When a (100) slab of GaNbO6Sr2 (#87) (11.1 Å thick film) is calculated with HSE06, the valence band maximum below the vacuum level is 6.87 eV.
When a (010) slab of As2Ga3InN2 (#8) (5.4 Å thick film) is calculated with r2SCAN, the valence band maximum below the vacuum level is 5.13 eV.
We ran rVV10 on a sheet of Ta2W2O11 (R-3m) (1 layer) and found that its valence band maximum below the vacuum level is 8.95 eV.
When a (10-10) slab of AlO3Si (#162) (8.2 Å thick film) is calculated with vdW-DF3-opt2, the valence band maximum below the vacuum level is 6.12 eV.
When a (100) slab of Ac2MgO4 (#139) (5.9 Å thick film) is calculated with r²SCAN+D4, the valence band maximum below the vacuum level is 3.42 eV.
We ran LDA on a sheet of HfZrPtSe6 (Cm) (1 layer) and found that its valence band maximum below the vacuum level is 5.53 eV.
We ran SCAN on a (100) slab of Ag3PSe4 (#31) (15.7 Å thick film) and found that its valence band maximum below the vacuum level is 5.53 eV.
We ran HISS on a neutral F vacancy (next to 2 Ni) in a sheet of NiBi2F8 (33-atom cell) and found that its valence band maximum below the vacuum level is 5.00 eV.
When a (10-10) slab of Cd3S2Te (#186) (3.7 Å thick film) is calculated with PBEsol, the valence band maximum below the vacuum level is 5.14 eV.
When a (100) slab of Cs3O4Ta (#121) (9.2 Å thick film) is calculated with PBEsol, the valence band maximum below the vacuum level is 4.41 eV.
We ran r2SCAN on a (110) slab of AlAs3In2 (#20) (5.6 Å thick film) (remark: doubtful: the cells may differ in a second way, such as a distortion that only some of them made, so their differences needn't come from the stated change) and found that its valence band maximum below the vacuum level is 4.61 eV.
When a (010) film of KCNS (about 13 Å thick, with Se for the outermost S) is calculated with PBEsol, the valence band maximum below the vacuum level is 5.90 eV.
We ran PBEsol on a (010) slab of CdHg2SeTe2 (#36) (7.8 Å thick film) and found that its valence band maximum below the vacuum level is 5.13 eV.
We ran PBEsol on a (11-20) slab of CoH6LiNa2 (#164) (5.0 Å thick film) and found that its valence band maximum below the vacuum level is 4.04 eV.
When a (010) slab of ordered Mg0.5Hg0.5S (#8) (10.3 Å thick film) is calculated with PBEsol+D3, the valence band maximum below the vacuum level is 6.04 eV.
We ran HSE12 on an isolated sheet of AuHS (#39) (2L) and found that its valence band maximum below the vacuum level is 5.55 eV.
We ran mBEEF on a (110) slab of Cu2O3 (#43) (3.7 Å thick film) and found that its valence band maximum below the vacuum level is 6.85 eV.
We ran HISS on a (11-20) slab of CoF6Os (#148) (7.8 Å thick film) and found that its valence band maximum below the vacuum level is 8.99 eV.
We ran r2SCAN on an isolated sheet of BaF12Rh2 (#2) (1 layer thick) and found that its valence band maximum below the vacuum level is 8.87 eV.
When a (100) slab of AlCu2InTe4 (#82) (6.1 Å thick film) is calculated with HISS+SOC, the valence band maximum below the vacuum level is 5.46 eV.
We ran r2SCAN on a (010) slab of AlO3Sc (#11) (8.1 Å thick film) and found that its valence band maximum below the vacuum level is 5.61 eV.
When a (100) slab of layered perovskite LaNaO4Ti (3.7 Å thick film) is calculated with HSE06, the valence band maximum below the vacuum level is 6.57 eV.
We ran PBEsol on a (010) slab of ordered InP0.5Sb0.5 (#46) (11.0 Å thick film) and found that its valence band maximum below the vacuum level is 4.63 eV.
When the (100) surface of MgCdO2 (Pmmn) (9.4 Å film) is calculated with HISS, the valence band maximum below the vacuum level is 5.71 eV.